Computed values

| Compound | Symmetry | System | Theory | Remark | Result | measured |
|---|---|---|---|---|---|---|
| K2Mn3O4 | C2/c | - | PBE+U | - | net magnetic moment μ 0.0 Bohr magnetons per atom | - |
| HfZrSn4S12 | - | sheet, +4% uniaxial strain along the shortest lattice vector | DFT-PBE | - | average electron effective mass 0.69 m_0 | - |
| Co3IrSi4 | R3 | - | DFT-PBE | - | ρ 8.589 g/cm^3; average nearest-neighbor distance 2.345 angstrom; cell parameter a 6.404 angstrom; cell length c 7.862 angstrom; average Ir-site bond length (13 nearest neighbors) 2.622 angstrom | - |
| SrPbZr2O6 | Pmm2 | -1.2% axial strain in the [010] direction | DFT-PBE | - | cell parameter a 4.162 angstrom; unit-cell edge length b 8.249 angstrom; cell length c 4.302 angstrom; ρ 6.445 g/cm^3; average nearest-neighbor distance 2.155 angstrom; minimum distance from Pb to its nearest neighbors 2.519 angstrom | - |
| GeSi3C3Sn | Cm | +1% axial strain in the [100] direction | DFT-PBEsol | - | atomic volume 14 Å3/atom | - |
| CuGaSiO4 | Cc | +3% biaxial strain in the (001) plane | DFT-PBE | without LO-TO splitting | highest phonon wavenumber at q = 0 (without LO–TO splitting) 947 cm⁻¹ | - |
| Rb2CaH4 | I4/mmm | ε_biax = -3% in the (110) plane | DFT-PBEsol | without LO-TO splitting | highest phonon wavenumber at q = 0 (without LO–TO splitting) 1210 cm⁻¹ | - |
| MgTi2O5 (magnesium dititanate) | Pmmn | - | DFT-PBE | - | E − E(Cmcm) 142.4 meV atom⁻¹ | - |
| Pb2ZrSnO6 | Amm2 | - | DFT (r2SCAN) | - | calculated direct gap E_g,dir 2.758 eV | - |
| TaNbC2 | Pmm2 | - | DFT (LDA) | - | mean density of states in a window of roughly ±0.2 eV centred on E_F 0.780 states/eV per atom; average band velocity magnitude at E_F 3.674 10⁵ m/s | - |
| In4P3As | R3m | ε_biax = +1% in the (0001) plane | DFT-PBEsol | - | strain-induced change in total energy 2.087 meV atom⁻¹; average in-plane stress (σ_xx + σ_yy)/2 (tensile > 0) 1.284 GPa | - |
| Ta2O5 | Pmmn | - | DFT-PBE | - | cell parameter a 3.864 angstrom; unit-cell edge length b 13.11 angstrom; cell length c 3.909 angstrom; ρ 7.414 g/cm^3; average nearest-neighbor distance 1.912 angstrom; minimum distance from O to its nearest neighbors 1.866 angstrom | Ta2O5 (phase not stated): density = 7.93 g/cm³ (298 K) |
| ScAlO3 (scandium aluminate) | C2/m | -2% axial strain in the [010] direction | rigid-ion Morse (force field) | - | strain-induced change in total energy 3.536 meV atom⁻¹; uniaxial stress σ (positive in tension) -5.533 GPa | - |
| Au2In | P63/mmc | at 2.5 GPa | DFT-PBE | doubtful | cell length c 5.773 angstrom | - |
| GeSi4C5 | I-4m2 | ε_biax = +0.8% in the (001) plane | GFN1-xTB (tight binding) | doubtful | harmonic average of the effective mass of holes over crystal directions 0.684 m_0 | - |
| InGa3Se2S2 | P3m1 | +2% uniaxial strain along [11-20], other dimensions held | PBE+D3(BJ) | - | calculated direct gap E_g,dir 0.688 eV | - |